compound & symmetry & case & theory & third- to second-order force ratio F_3/F_2 in percent at classical thermal displacements & four-phonon share of heat-carrying phonon scattering in per cent & 100 × κ_C/(κ_P + κ_C) \\
\hline
Sr2CaF6 & Immm & temp. 600 K & r2SCAN & 29 & 14 & 20 \\
Mo2GaC MAX phase & P63/mmc & temp. 600 K & r2SCAN & 24 & 13 & 5 \\
MgPdTeO6 & P-31c & temp. 300 K & r2SCAN & 12 & 4 & 2 \\
Pt2Si & I4/mmm & temp. 300 K & r2SCAN & 17 & 17 & 0.00 \\